## Al5P2AsSb2 in R3m, R3m order with 43% unlike pairs
N12 results
remark: doubtful: it includes the strain energy of another functional's geometry
energy relative to the R3m order with 29% unlike pairs: 1.647 meV/atom

## rhombohedral Pb3CdSnTe5 in No. 166, R3m chemical order, 14% hetero-pairs
DFT (LDA) results
remark: doubtful: it includes the strain energy of another functional's geometry
energy relative to the R3m order with 29% unlike pairs: 1.613 meV/atom

## rhombohedral MgPb3SnTe5 in No. 160, R3m chemical order, 21% hetero-pairs
DFT-PBEsol results
energy relative to the R3m order with 29% unlike pairs: 2.609 meV/atom

## rhombohedral In7P4As3 in No. 160, R3m chemical order, 43% hetero-pairs
MS0 results
energy relative to the R3m order with 29% unlike pairs: 0.264 meV/atom